[PET-MAD-S 1.6 (machine-learned potential)] YAcNa₂S₄ [P2/m, #10], at 4.5 GPa: V/N = 22.7 Å³/atom
[hybrid DFT (HSE06)] SnRh₂Nb [I4/mmm, #139]: V/N = 15.9 Å³/atom
[DFT (LDA)] MgGaTlSe2Te2 [C2]: V/N = 28.6 Å³/atom
[PET-OMAD-S (machine-learned potential)] Sc₂InLaTe₂ [P4mm, #99]: V/N = 26.8 Å³/atom
[DFT (PBEsol)] SiGe4C [P3m1], +1.5% uniaxial strain along [1-100]: V/N = 18.8 Å³/atom
[rev-vdW-DF2] Hf3Zr2S6Se4 [P3m1], at 2 GPa: V/N = 22.3 Å³/atom
[DFT (r2SCAN)] PtRbO₆I [P312, #149], +1.6% biaxial strain in the (11-20) plane: V/N = 17.0 Å³/atom
[PET-OMat-S (machine-learned potential)] PbCaBa₂S₄ [P2/m, #10]: V/N = 29.3 Å³/atom